First-principles data

## V4C2InSn (P-6m2, #187), on the lattice of V4C2SnGe
MACE-MPA-0 (machine-learned potential) results
elastic constant C44: 94.34 GPa
Poisson's ratio (Hill average): 0.310
longitudinal speed of sound in a polycrystal: 6.735 km/s
transverse speed of sound in a polycrystal: 3.533 km/s
elastic Debye temperature: 503.6 K